Simulation summary

Formula & Symmetry & System & Theory & Result & measured \\
\hline
CeMnH$_4$ & Cmcm & - & r2SCAN meta-GGA & ρ 5.98 g cm⁻³; energy relative to competing phases 58 meV per atom; cohesive energy 3.15 eV per atom & - \\
TaMoO$_4$ & Cmmm & - & r2SCAN meta-GGA & ρ 7.97 g cm⁻³; energy relative to competing phases 71 meV per atom; cohesive energy 6.68 eV per atom & - \\
Ti$_3$ZnO & Pm-3m & - & r2SCAN meta-GGA & ρ 5.47 g cm⁻³; energy relative to competing phases 66 meV per atom; cohesive energy 4.91 eV per atom; DOS at the Fermi level 0.40 per eV per atom & - \\
AlSiCN & Pmc2$_1$ & - & r2SCAN meta-GGA & ρ 3.24 g cm⁻³; energy relative to competing phases 34 meV per atom; cohesive energy 6.10 eV per atom & - \\
α-Sr$_2$CrO$_4$ & I4/mmm & - & r2SCAN+U & ρ 5.29 g cm⁻³; energy relative to competing phases 8 meV per atom & - \\
La$_2$AlTe & Cmcm & - & r2SCAN+rVV10 & ρ 5.60 g cm⁻³; energy relative to competing phases 36 meV per atom; cohesive energy 4.80 eV per atom; DOS at the Fermi level 0.54 per eV per atom & - \\
Ca2TiSnSi2O10 & P-1 & - & r2SCAN+rVV10 & ρ 4.09 g cm⁻³; energy relative to competing phases 1 meV per atom; cohesive energy 6.28 eV per atom & - \\
Mo$_2$CoB$_2$ & Immm & - & r2SCAN meta-GGA & ρ 8.93 g cm⁻³; energy relative to competing phases -8 meV per atom; cohesive energy 6.13 eV per atom; DOS at the Fermi level 0.52 per eV per atom & - \\
HfZn & Pm-3m & - & r2SCAN meta-GGA & ρ 11.52 g cm⁻³; energy relative to competing phases 6 meV per atom; cohesive energy 4.19 eV per atom; DOS at the Fermi level 0.23 per eV per atom & - \\
CaCN$_2$ & R-3m & - & r2SCAN meta-GGA & ρ 2.30 g cm⁻³; energy relative to competing phases -453 meV per atom; cohesive energy 5.84 eV per atom & density = 2.29 g/cm³ (trigonal, 293 K) \\
BaSF & Cmce & - & r2SCAN meta-GGA & ρ 4.38 g cm⁻³; energy relative to competing phases 24 meV per atom; cohesive energy 4.87 eV per atom & - \\
Ba$_4$BeSi$_2$N$_6$ & Fddd & NSP calculation & r2SCAN+rVV10 & ρ 5.38 g cm⁻³; cohesive energy 5.06 eV per atom & - \\